Calculated properties

gas-phase dissociative electron attachment e⁻ + Hf(NMe2)3(OEt) → Hf(NMe2)2(OEt) + NMe2⁻
functional: B2GP-PLYP-D3(BJ)//ωB97X-D3(BJ)
remark: not checked against measurements
thermochemical threshold Eth(0 K): 3.69 eV

F⁺ + Ca + 2e⁻ channel in the electron ionization of gas-phase CaF
functional: CCSD(T)//ωB97X-D3(BJ)
remark: not checked against measurements
thermochemical threshold Eth(0 K): 22.77 eV

the gas-phase dissociative ionization e⁻ + ZnH(OiPr) → Zn(OiPr)⁺ + H + 2 e⁻
functional: B2GP-PLYP-D3(BJ)//ωB97X-D3(BJ)
remark: not checked against measurements
thermochemical threshold Eth(0 K): 11.40 eV

the gas-phase dissociative ionization e⁻ + WI6 → WI5 + I⁺ + 2 e⁻
functional: r²SCAN-D4//ωB97X-D3(BJ)
remark: not checked against measurements; includes a large, rough spin-orbit shift; the neutral has a lower form
thermochemical threshold Eth(0 K): 11.33 eV